| Compound | System | Functional | Remark | Core-level F 1s binding-energy shift (relative to F bonded to C in gaseous CH2F2) [eV] |
|---|---|---|---|---|
| monoclinic HfO₂(1̄11) hydroxylated to 2.3 bridged and 2.3 terminal OH groups/nm² | F atom (bonded to C) of intact adsorbed CH2F2, coverage 0.76 per nm² | PBEsol ΔSCF on r²SCAN+rVV10 geometries | not checked against measurements | -0.69 |